Sr₂Zn₄AlSn₃ in No. 21, gallium on the zinc site (site 2 of 3), 1 in 12 by GGA-PBEsol -> density of electronic states g(E) within roughly 0.4 eV on either side of the Fermi level 0.247 states/eV per atom
MgScCu₂Ga₂ in No. 164, neutral gallium on the scandium site, 36-atom cell by HSE -> density of electronic states g(E) within roughly 0.4 eV on either side of the Fermi level 0.289 states/eV per atom
Heusler MnCo₂Sn by r²SCAN -> density of electronic states g(E) within roughly 0.4 eV on either side of the Fermi level 0.560 states/eV per atom, spin polarisation in the vicinity of the Fermi level -1.81 %, largest on-site spin moment 3.465 Bohr magnetons [lab value: ordered moment = 3.6 μB (L2_1, for Mn)]
W6Ag in R-3 by EAM (force field) -> lowest q = 0 optical phonon frequency ν_opt (minus sign if imaginary) 86.61 1/cm
(100)-oriented Ti₃Ga surface in No. 59, 9.2 Å film by TM -> density of electronic states g(E) within roughly 0.2 eV on either side of the Fermi level 1.188 states/eV per atom
CaZrAs2O8 in C2/m by r²SCAN (remark: doubtful) -> hole conductivity effective mass (directional harmonic mean) 2.424 m₀
MgCo6GaC2 in Fm-3m, neutral Co-on-Mg antisite, 40-atom cell by LDA -> density of electronic states g(E) within roughly 0.4 eV on either side of the Fermi level 0.944 states/eV per atom, spin polarisation in the vicinity of the Fermi level -19.73 %, largest on-site spin moment 2.101 Bohr magnetons
(112̄0)-oriented La₂PdAgGe₂ surface in No. 187, 8.8 Å film by HSE -> WF 3.94 eV
(110)-oriented SrCaSi surface in No. 216, 10.4 Å film by GGA-PBEsol -> valence band maximum below the vacuum level 3.09 eV
(100)-oriented CaRu₂As₂ surface in No. 139, 6.2 Å film by r²SCAN -> theoretical bandgap 0.00 eV
(101̄0)-oriented ordered W₁.₅Mo₁.₅Al surface in No. 155, 4.0 Å film by LDA -> density of electronic states g(E) within roughly 0.2 eV on either side of the Fermi level 0.893 states/eV per atom
Ag₄Cd₂SnPbTe₈ in No. 38 by GGA-PBEsol -> formation energy -0.13 eV atom⁻¹
(101̄0)-oriented wurtzite boron phosphide surface, 16.5 Å film by r²SCAN -> E_surf 1.60 J/m^2
TiVSn2S8 in C2/m, neutral V interstitial, 24-atom cell by GGA-PBEsol -> density of electronic states g(E) within roughly 0.4 eV on either side of the Fermi level 0.475 states/eV per atom, spin polarisation in the vicinity of the Fermi level 52.85 %, net spin magnetisation per cell 6.198 Bohr magnetons, largest on-site spin moment 2.077 Bohr magnetons
KTlCl₂ in No. 123, neutral interstitial copper atom, 32-atom cell, from the pure elements by r²SCAN -> E_form 2.57 eV
theta-aluminum oxide, scandium on the aluminum site (6-fold site), 1 in 24 by r2SCAN+rVV10 -> energy of substitution -0.86 eV
(110)-oriented Mg₄Pd₅Au surface in No. 123, 4.5 Å film by HSE03 -> WF 4.16 eV
VSnS₄ in No. 14 by PET-OMat-S (machine-learned potential) -> formation energy -0.42 eV atom⁻¹
(101̄0)-oriented LuRhSn surface in No. 189, 6.5 Å film by r2SCAN+SOC -> WF 3.75 eV
calcium indate in No. 63 by GGA-PBEsol -> theoretical bandgap 1.74 eV [lab value: CaIn2O4 (Pnma): band gap = 3.2 eV (powder, approximate, RuO2-loaded photocatalyst)]
ordered Ga₀.₅Al₀.₅P₀.₅Sb₀.₅ in No. 6, selenium on the phosphorus site (site 1 of 2), 1 in 8 by r²SCAN -> energy of substitution 0.65 eV
GST124 in No. 160 by r2SCAN+rVV10 -> average volume per atom 31.3 A^3/atom
(001)-oriented cotunnite-type manganese(II) fluoride surface, 10.3 Å film by HSE (remark: not the ground state; doubtful: the cells may differ in a second way, such as a distortion that only some of them made, so their differences needn't come from the stated change) -> theoretical bandgap 4.31 eV [lab value: bulk MnF2 (rutile, P42/mnm): band gap = 9.0 eV]
orthorhombic silicon disulfide in No. 72, iron on the silicon site, 1 in 16 by HSE (remark: doubtful) -> theoretical width of the largest electronic gap close to EF 1.403 eV